{"compound": "SiH4 adsorbed on bare TiC(100)", "system": "coverage 0.82 per nm², reacted: split into SiH3 (on C and Ti) and H (on C), 1 Si-H bond opened", "method": "rev-vdW-DF2", "remark": "the same calculation in r2SCAN+rVV10 missed its lab check; other products may be lower", "reactive chemisorption energy, gas-phase reference (negative = exothermic) [eV]": -1.81}
{"compound": "clean Si(001)-(2×1)", "system": "reaction Si3H8(g) → SiH(SiH3)2* + H* (dissociative adsorption; SiH(SiH3)2 goes to the Ge atom and H to the Si atom) at neighbouring atoms of two dimers in one row (bare Si and bare Ge), 2.36 nm² supercell", "method": "rev-vdW-DF2//r2SCAN+rVV10", "remark": "not checked against measurements; a state with two lone dangling bonds may have a lower, spin-polarized form", "overall reaction energy, from the separated reactants to the product [eV]": -1.71}